Crystal	System	Functional	Remark	Result
dissociation of adsorbed CHOH to adsorbed CH and OH on the Ir(111) surface with CH$_{3}$C preadsorbed at a coverage of 5.8 nm⁻²	1.03 nm² cell	harmonic transition-state theory on rev-vdW-DF2	this method missed its lab check on clean surfaces' barriers	log10(k$_{f}$/s⁻¹) at 200 °C 6.8; log10(k$_{f}$/s⁻¹) at 300 °C 7.9; log10(k$_{f}$/s⁻¹) at 400 °C 8.7; log10 k$_{b}$ (s⁻¹ per site, unit coverages) at 300 °C 5.4
scission of Al(C$_{2}$H$_{5}$)$_{3}$I* into Al(C$_{2}$H$_{5}$)$_{2}$I* and C$_{2}$H$_{5}$* on Al-terminated ZrAl$_{3}$ (110) in the D0₂₃ (ZrAl3-type) structure	-	harmonic transition-state theory on r²SCAN+rVV10//rev-vdW-DF2	the same calculation in rev-vdW-DF2 missed its lab check on barriers; an earlier saddle may be higher; a reactant or product has no intact minimum	log10(k$_{f}$/s⁻¹) at 200 °C 7.1; log10(k$_{f}$/s⁻¹) at 300 °C 8.0; log10(k$_{f}$/s⁻¹) at 400 °C 8.6
loss of CH$_{3}$ from adsorbed Al(CH$_{3}$)$_{2}$Cl, giving Al(CH$_{3}$)Cl* and CH$_{3}$*, on Al-terminated Al$_{3}$Ta(110) already carrying 8.6 CH$_{3}$O per nm²	1.4 nm² cell	harmonic transition-state theory on RPBE//rev-vdW-DF2	an adsorbed state may be short-lived; the layer has a lower arrangement that the search missed; the surface itself rearranges; the layer rearranges into a higher form than its reference, and a lower one may exist; may be too fast, as any rise to the separated fragments isn't counted; the reactant is unbound in this method, so this means little	log10(k$_{f}$/s⁻¹) at 200 °C -16.5; log10(k$_{f}$/s⁻¹) at 300 °C -11.9; log10(k$_{f}$/s⁻¹) at 400 °C -8.6
reaction Ni(CH$_{2}$CHCH$_{2}$)$_{2}$* → Ni(CH$_{2}$CHCH$_{2}$)(CH$_{2}$CHCH)* + H* on Ni-terminated δ-Ni$_{2}$Si(100) (axes b < a < c) precovered with 13.4 Si per nm²	1.05 nm² cell	harmonic transition-state theory on optB88-vdW//rev-vdW-DF2	the same calculation in rev-vdW-DF2 missed its lab check on clean surfaces' barriers; the surface itself rearranges; may be too fast, as any rise to the separated fragments isn't counted	log10(k$_{f}$/s⁻¹) at 200 °C 1.4; log10(k$_{f}$/s⁻¹) at 300 °C 3.5; log10(k$_{f}$/s⁻¹) at 400 °C 4.9; log10 of the reaction probability per incident gas molecule at 300 °C 0.0
the reaction CH3OH* → CH3O* + H* on Rh(111) precovered with 1.9 (MeCp) per nm²	1.57 nm² cell	harmonic transition-state theory on r²SCAN+rVV10//rev-vdW-DF2	the same calculation in rev-vdW-DF2 missed its lab check on clean surfaces' barriers; the slab's lower magnetic state isn't used	log10(k$_{f}$/s⁻¹) at 200 °C 7.1; log10(k$_{f}$/s⁻¹) at 300 °C 7.8; log10(k$_{f}$/s⁻¹) at 400 °C 8.3; log10 k$_{b}$ (s⁻¹ per site, unit coverages) at 300 °C 5.9
reaction Ru(CH3NC(CH3)NCH2)(Me-amd)(CO)2* → Ru(Me-amd)(CO)2* + CH3NC(CH3)NCH2* on Al/Ru-terminated RuAl(110)	Me-amd: N,N'-dimethylacetamidinate	harmonic transition-state theory on RPBE//rev-vdW-DF2	the barrier may be far too high, as the path may not begin at the reactant's lowest pose	log10(k$_{f}$/s⁻¹) at 200 °C 3.4; log10(k$_{f}$/s⁻¹) at 300 °C 5.1; log10(k$_{f}$/s⁻¹) at 400 °C 6.3; log10 k$_{b}$ (s⁻¹ per site, unit coverages) at 300 °C -1.8
the reaction Si2Cl6* → 2 SiCl3* on Si-terminated tetragonal MoSi2(112) precovered with 3.2 N(CH3)2 per nm²	1.24 nm² cell	harmonic transition-state theory on RPBE//rev-vdW-DF2	DFT didn't follow the whole path; may be too fast, as any rise to the separated fragments isn't counted; further bonds break past the saddle; the reactant is unbound in this method, so this means little	log10(k$_{f}$/s⁻¹) at 200 °C -29.6; log10(k$_{f}$/s⁻¹) at 300 °C -22.5; log10(k$_{f}$/s⁻¹) at 400 °C -17.4
surface reaction SiH$_{2}$F$_{2}$_ads → SiH$_{2}$F_ads + F_ads on Ti$_{5}$Si$_{3}$(0001), Si/Ti termination	-	harmonic transition-state theory on rev-vdW-DF2	this method missed its lab check on barriers; the program warned about an electronic state; the barrier may be too low, as DFT didn't follow the whole path	log10(k$_{f}$/s⁻¹) at 200 °C 10.5; log10(k$_{f}$/s⁻¹) at 300 °C 11.0; log10(k$_{f}$/s⁻¹) at 400 °C 11.3; log10 k$_{b}$ (s⁻¹ per site, unit coverages) at 300 °C 1.6; log10 of the reaction probability per incident gas molecule at 300 °C 0.0
the reaction Al(N(CH3)2)I2* → AlI2* + N(CH3)2* on Al/Cu-terminated η2-CuAl(001) (axes b < c < a)	-	harmonic transition-state theory on rev-vdW-DF2	this method missed its lab check on barriers; the saddle has no imaginary mode on a rigid slab	log10(k$_{f}$/s⁻¹) at 200 °C 4.3; log10(k$_{f}$/s⁻¹) at 300 °C 6.0; log10(k$_{f}$/s⁻¹) at 400 °C 7.1; log10 k$_{b}$ (s⁻¹ per site, unit coverages) at 300 °C 9.2; log10 of the reaction probability per incident gas molecule at 300 °C 0.0
elementary step N$_{2}$H$_{4}$* → NH$_{2}$NH* + H* on F-covered Mo(321) with 10.8 preadsorbed F atoms per nm²	1.11 nm² cell	harmonic transition-state theory on optB88-vdW//rev-vdW-DF2	the same calculation in rev-vdW-DF2 missed its lab check on clean surfaces' barriers; the layer rearranges into a higher form than its reference, and a lower one may exist	log10(k$_{f}$/s⁻¹) at 200 °C 4.1; log10(k$_{f}$/s⁻¹) at 300 °C 5.6; log10(k$_{f}$/s⁻¹) at 400 °C 6.6
CH$_{2}$CHCH$_{2}$(a) → CH$_{2}$CHCH(a) + H(a) on the Pt(111) facet	-	harmonic transition-state theory on optB88-vdW//rev-vdW-DF2	the same calculation in rev-vdW-DF2 missed its lab check on barriers	log10(k$_{f}$/s⁻¹) at 200 °C 3.8; log10(k$_{f}$/s⁻¹) at 300 °C 5.5; log10(k$_{f}$/s⁻¹) at 400 °C 6.6; log10 k$_{b}$ (s⁻¹ per site, unit coverages) at 300 °C 6.4
reaction AlCpI* → Al(Cp)* + I* on Al/Co-terminated CoAl(110)	-	harmonic transition-state theory on RPBE//rev-vdW-DF2	an adsorbate's ring lies on the surface, and has nearly left its metal; close to its periodic image, so may depend on the cell's size; an earlier saddle may be higher	log10(k$_{f}$/s⁻¹) at 200 °C 5.0; log10(k$_{f}$/s⁻¹) at 300 °C 6.2; log10(k$_{f}$/s⁻¹) at 400 °C 7.1